First-principles data

With r²SCAN, we obtain for orthorhombic La2NiS5Sc in Cmc21 a bulk elastic modulus of 82 GPa.

Calculations on orthorhombic CuHfNaSe3 in Pnma with r²SCAN yield a bulk elastic modulus of 39 GPa.

Calculations on orthorhombic CrSi2Y in Cmcm with r²SCAN yield a bulk elastic modulus of 99 GPa.

With r²SCAN, we obtain for cubic Cu4PtTi in F-43m a bulk elastic modulus of 189 GPa.

With r²SCAN, we obtain for hexagonal Ag2FeZr6 in P-62m a bulk elastic modulus of 103 GPa.

With r²SCAN, we obtain for cubic AsRhTi in F-43m a bulk elastic modulus of 171 GPa.

With r²SCAN, we obtain for hexagonal BiCuYb in P63mc a bulk elastic modulus of 59 GPa.

Calculations on tetragonal SbTiY in P4/nmm with r²SCAN yield a bulk elastic modulus of 88 GPa.

With r²SCAN, we obtain for LaMgIn6 in P4/mmm a bulk elastic modulus of 49 GPa.

Calculations on monoclinic Cd4GeSe6 in Cc with r²SCAN+rVV10 yield a bulk elastic modulus of 38 GPa.

With r²SCAN+rVV10, we obtain for Mg(H2PO4)2·2H2O in P21/c a bulk elastic modulus of 52 GPa.

With r²SCAN+U, we obtain for orthorhombic F6In3V in Pnnm a bulk elastic modulus of 26 GPa.

With r²SCAN, we obtain for rhombohedral InIr4Sc3 in R-3m a bulk elastic modulus of 187 GPa.

Calculations on CaCu3Ga4 in P4/mmm with r²SCAN yield a bulk elastic modulus of 83 GPa.

Calculations on triclinic C10H8CdClN3S in P-1 with r²SCAN+rVV10 yield a bulk elastic modulus of 17 GPa.

With r²SCAN, we obtain for tetragonal AgGa2LiSe4 in I-4 a bulk elastic modulus of 47 GPa.